Simulation summary

## monoclinic Ag2ZnF6 (space group P21/c, no. 14)
r2SCAN results
maximum spin moment within an atomic sphere: 0.52 μB
energy of the lowest competing magnetic order relative to the lowest altermagnetic order: -7.3 meV per magnetic atom

## Mg14ZnNiO16 (space group Pmmm)
r2SCAN+U results
Zn 3d orbital occupancy per atom: 9.9
occupied Zn 3d band center relative to the valence band maximum: -4.85 eV
Ni 3d orbital occupancy per atom: 8.2
occupied Ni 3d band center relative to the valence band maximum: -2.80 eV
O 2p orbital occupancy per atom: 5.5
occupied O 2p band center relative to the valence band maximum: -2.72 eV

## SrCa4Pt2 (space group P21/m)
r2SCAN results
NN Ca–Pt separation: 2.87 Å
NN Sr–Pt separation: 3.04 Å

## tetragonal Sr2Pt3ZnSi4 (space group P-4m2, no. 115)
r2SCAN results
average Bader volume per Sr atom: 16.9 Å³
average Bader volume per Pt atom: 25.3 Å³
average Bader volume per Zn atom: 14.9 Å³
average Bader volume per Si atom: 14.8 Å³

## tetragonal Ta5Cr4Rh (space group P4/mmm, no. 123)
r2SCAN results
optical absorption per unit volume of a small spherical particle in water between 400 and 700 nm: 9.4 μm²/μm³
optical absorption per unit volume of a small spherical particle in water between 700 and 1350 nm: 4.5 μm²/μm³

## triclinic C16H14N2O2S (space group P-1, no. 2)
r2SCAN+rVV10 shifted to the HSE06 gap results
direct optical absorption onset E_onset at 1 μm⁻¹: 3.68 eV
calculated offset of the absorption onset above the band gap: 0.07 eV
direct optical absorption onset E_onset at 10 μm⁻¹: 4.14 eV
absorption coefficient at 589 nm from direct transitions: 0.00 per μm
ideal solar cell efficiency for a 0.5 μm thick absorber with direct absorption only: 0.6 %

## ZrCoRhSn (space group F-43m)
r2SCAN results
unscreened plasma energy of the conduction electrons: 1.99 eV
lowest plasmon energy: 14.76 eV
interband transition threshold: 0.74 eV
solar energy absorption of an opaque layer: 52 %
visible light transmittance of a 10 nm film: 16 %
average interband dielectric loss factor ε″ over the 800–2500 nm band: 9.7

## Lu(OH)Se (space group P21/m)
r2SCAN results
C44: 30.6 GPa
C55: 36.5 GPa
C66: 28.5 GPa
C15: 3.6 GPa
C25: 7.7 GPa
C35: -3.2 GPa